Simulation summary

Calculations on In3O2F5 (Pnma) (at 600 K) with r2SCAN yield a frequency at which the normalised accumulated lattice thermal conductivity reaches 50% of 67 cm^-1 and a frequency at which the normalised accumulated lattice thermal conductivity reaches 90% of 212 cm^-1.
Calculations on Hf3O3N2 (Cm) with HSE06 yield an ion-clamped dielectric constant of 4.71, an index of refraction of 2.17, a birefringence δ of 0.193, a reflectivity below the band gap of 0.136 and an electronic dipole polarizability of 14.7 Å³ per formula unit.
With r2SCAN, we obtain for FePd2Se2 (Ibam) a magnetic moment of 0.00 Bohr magnetons per atom.
Calculations on conduction electrons in Cu3NbTe3Se (R3m) with HSE06+SOC yield a Seebeck coefficient S at T = 900 K and doping concentration 1e+18 cm⁻³ of -732 μV/K, a Seebeck coefficient S at T = 900 K and doping concentration 1e+19 cm⁻³ of -535 μV/K, a Seebeck coefficient S at T = 900 K and doping concentration 1e+20 cm⁻³ of -338 μV/K and a Seebeck coefficient S at T = 900 K and doping concentration 1e+21 cm⁻³ of -150 μV/K.
With r2SCAN, we obtain for BaCu(CO3)F2 (Pbcm) a F a-axis RMS displacement at 298 K of 0.136 Å, a root-mean-square displacement of fluorine atoms along b at 298 K of 0.134 Å and an rms vibrational amplitude of fluorine in the c direction at 298 K of 0.098 Å.
With HSE06, we obtain for LaBiO2Se (P2_1/m) an ion-clamped dielectric constant of 6.17, an index of refraction of 2.48, a birefringence δ of 0.071, a reflectivity below the band gap of 0.181 and an electronic dipole polarizability of 16.0 Å³ per formula unit.
Calculations on conduction electrons in Zr3Ni4Bi2Sb2 (I-42m) with HSE06+SOC yield a Seebeck coefficient S at room temperature and doping concentration 1e+18 cm⁻³ of -503 μV/K, a Seebeck coefficient S at room temperature and doping concentration 1e+19 cm⁻³ of -312 μV/K, a Seebeck coefficient S at room temperature and doping concentration 1e+20 cm⁻³ of -145 μV/K and a Seebeck coefficient S at room temperature and doping concentration 1e+21 cm⁻³ of -50 μV/K.
Calculations on conduction electrons in RbAlAs2O7 (P-1) with HSE06+SOC yield a Seebeck coefficient S at room temperature and doping concentration 1e+18 cm⁻³ of -398 μV/K, a Seebeck coefficient S at room temperature and doping concentration 1e+19 cm⁻³ of -208 μV/K and a Seebeck coefficient S at room temperature and doping concentration 1e+20 cm⁻³ of -66 μV/K.